First-principles data

* SrHgSn [P63mc]: PBEsol formation energy -0.63 eV/atom
* NASICON-type sodium zirconium arsenate: diffusion Monte Carlo on cohesion (with LDA's fixed nodes, against r2SCAN) correction by diffusion Monte Carlo to the cohesive energy -0.23 eV per atom